With PBEsol, we obtain for Rb2KAu3Bi2 (R-3m, No. 166) (at 3 GPa) (remark: without LO-TO splitting) a highest phonon wavenumber at q = 0 (without LO–TO splitting) of 170 1/cm.
With PBEsol, we obtain for Ba$_{5}$Bi$_{2}$OTe (P4/mmm) (remark: without LO-TO splitting) a highest phonon wavenumber at q = 0 (without LO–TO splitting) of 211 1/cm.
With HSE06, we obtain for alpha-SSn a frequency of the lowest Γ-point optical mode (negative values denote imaginary frequencies) of 38.13 1/cm.
Calculations on Al$_{5}$As$_{3}$InP$_{3}$ (P3m1) with PBEsol yield an electron band mass of 0.33 m_0.